Computed values

Crystal	Space group	System	Method	Result
NaInS2 (10-11)	R-3m	terminated by a half-occupied layer of Na over S	r2SCAN	theoretical gap at face 2.09 eV
SrIr2O6	P-31m	(10-11) surface, ending in 2 O over Ir	r2SCAN	surface energy 0.88 J/m2
CaSc2TiO6	R3	hydrogen interstitial	r²SCAN with HSE06 band edges	emission width at 300 K (hole capture at charge 0) 0.69 eV
Cs2RbInP2	Ibam	Cs on Rb's site	r²SCAN+rVV10 with HSE06 band edges	unpaired electrons (charge +1) 1; unpaired electrons (charge 0) 0.00